Hf₄Nb₃WC₆ (P1)
functional: r²SCAN
energy of formation: -0.9 eV/atom

Pd4AuSn (C2/m)
functional: r2SCAN+D3(BJ)+SOC
volume: 16 Å³/atom

Co₂NiSi₃, (11-20)-oriented slab, film thickness ~8 Å, {110}-oriented with respect to the parent cubic axes, Pd in place of the outermost Co
functional: PBEsol
mean distance to the nearest neighbour: 2.342 Å
height between the outermost atoms: 6.737 Å
distance from a replaced site to the nearest atom of the rest of the film: 2.379 Å

MgHfAs₂ (R-3m)
functional: PBEsol
elastic constant C13: 60.46 GPa
elastic constant C33: 129.3 GPa
elastic constant C44: 47.26 GPa
Poisson's ratio (Hill average): 0.273
longitudinal speed of sound in a polycrystal: 4.464 km/s
transverse speed of sound in a polycrystal: 2.494 km/s

FrLiPo (P4/nmm)
functional: HSE12s+SOC
calculated smallest direct gap: 1.146 eV
hole mass (harmonic mean over directions): 0.439 m_e

Ti₄Co₅Cu (P4/mmm)
functional: r2SCAN+rVV10
remark: doubtful: it includes the strain energy of another functional's geometry
energy of formation: -0.2 eV/atom

La₂Pt₃AuAl₄ (P-4m2)
functional: PBEsol
density of states within about 0.4 eV of the Fermi level: 0.697 states/eV per atom

NpOs2Si2 (I4/mmm), (100) surface, 6.2 Å film
functional: LDA
net moment: 0.8 μB/atom